TiTaFeCo [F-43m] (-3% biaxial strain in the (001) plane) was studied in mBEEF (remark: doubtful), where its energy relative to the unstrained structure equals 27.49 meV/atom and its average in-plane stress (tensile positive) equals -10.25 GPa.

Within MACE-MPA-0 (machine-learned potential), RhCo3Ni2 [#38] (biaxial ε∥ = +1.2%, (001) plane) is found to have an energy relative to the unstrained structure of 3.740 meV/atom and an average in-plane stress (tensile positive) of 4.219 GPa.